First-principles data

DFT-r2SCAN run on MnNiGe (Pnma) finished: net moment = 1.09 μB/atom
DFT-PBEsol run on TiMoC (R3m), (11-20) surface, 7.5 Å film finished: theoretical band gap = 0.00 eV
r2SCAN+SOC run on BaIr2GaSn (P4/nmm), neutral Sn-on-Ir antisite (4-fold site), 30-atom cell finished: density of states within about 0.4 eV of the Fermi level = 0.536 states/eV per atom
r2SCAN+SOC run on LaPd2Ga(11-20) surface (R-3m), 8.8 Å thick finished: work function = 3.77 eV
DFT-HSE06 run on Fr2TlTaO4 (Imm2), point defect V_O^{×} (5-fold site), 32 atoms per supercell finished: theoretical widest gap near the Fermi level = 2.346 eV, theoretical gap between filled and empty levels = 2.191 eV
DFT-HSE06 run on TcF2Cl2 (Cmmm), point defect V_Cl^{×}, 30 atoms per supercell finished: density of states within about 0.4 eV of the Fermi level = 0.347 states/eV per atom
HSEsol run on Pd4As(001) surface (P-421c), 8.5 Å thick (remark: doubtful: it includes the strain energy of another functional's geometry) finished: surface energy = 1.71 J/m2
r2SCAN+D3(BJ) run on CsNa2SbSe4 (I-42m), point defect Sb_Na^{×}, 32 atoms per supercell finished: theoretical widest gap near the Fermi level = 1.115 eV, theoretical gap between filled and empty levels = 0.445 eV